We ran HSE06 ΔSCF on r2SCAN+rVV10 geometries on an N atom (in C6H19HfN4; bonded to 2 H and N; accepting an H bond from N) of the adsorbed product of the step N-Hf(NEtMe)3* + N2H4 → N-Hf(NEtMe)2(NHNH2)* + HNEtMe (earlier: Hf(NEtMe)4 binds at N-H and loses NEtMe as HNEtMe) on β-Si₃N₄(0001) slab terminated by 6.0 NH₂ and 6.0 NH per square nanometer of surface (coverage 0.67 × 10¹⁴ cm⁻²) (remark: its lab check passed, but had no case like this; the product may have lower forms) and found that its N 1s core ionization energy (relative to the vacuum level of the surface with no adsorbate, calibrated using one experimental peak) is 403.87 eV and its nitrogen 1s core-electron binding energy shift (ΔCEBE) from the same level in the substrate is 3.43 eV.
When an N atom (bonded to O, and to 3 Ir of the surface) of intact adsorbed NO on clean (111) surface of iridium (coverage 0.98 × 10¹⁴ cm⁻²) is calculated with r2SCAN ΔSCF on r2SCAN+rVV10 geometries, the N 1s binding energy (referenced to the Fermi level, calibrated to one measured line) is 400.53 eV.
When an N atom (in C6H15InN; bonded to 3 C, and to Cu of the surface) of reacted (3-dimethylaminopropyl)dimethylindium (split into C6H15InN (on Cu) and CH3 (on Cu)) on clean (111) surface of copper (coverage 1.14 × 10¹⁴ cm⁻²) is calculated with PBEsol ΔSCF on r2SCAN+rVV10 geometries (remark: its lab check passed, but had no case like this; other products may be lower), the N 1s binding energy (referenced to the Fermi level, calibrated to one measured line) is 399.91 eV.
We ran PBEsol ΔSCF on HSE06 geometries on the mean line of the regular N atoms inside the GaN in a stack of HfO₂ film on the GaN(0001) substrate (remark: one small model of the interface) and found that its N 1s BE referenced to the GaN VBM (calibrated to a single experimental peak) is 396.18 eV.